Calculated properties

formula & space group & system & method & remark & result \\
\hline
wurtzite GaN & P63mc & As on N's site next to interstitial F, charge 0, spin 1/2, about Cs symmetry, nucleus: Ga with 3 N at 1.93 to 1.94 Å and 1 As at 2.30 Å, 2.3 Å from the atom with the most spin, mean of 2 alike & HSE06 & this charge is never the stable one & ⁶⁹Ga quadrupole coupling constant 12.9 MHz; EFG asymmetry parameter η 0.25; net spin within the atom's Voronoi cell 0.006 electrons; local s-channel spin population (PAW-sphere projection) -0.001 electrons; atomic d spin population ρ$_{d}$ (PAW sphere) 0.003 electrons \\
beta-Ga$_{2}$O$_{3}$ & C2/m, no. 12 & nearest-neighbor Sn$_{Ga}$–O$_{i}$ pair, charge 0, spin 1/2, on the Ga site with 6 O at a mean 2.00 Å, about C1 symmetry, nucleus: Ga with 6 O at 1.93 to 2.10 Å, 2.77 Å from the atom with the most spin & PBEsol on HSE06 geometries & this charge is never the stable one & ⁶⁹Ga quadrupole coupling constant 15.0 MHz; net spin within the atom's Voronoi cell -0.002 electrons \\